Compound	Symmetry	Theory	Volume [Å³ per atom]
monoclinic Ba$_3$Al$_2$In$_4$	C2/m, monoclinic	r²SCAN	32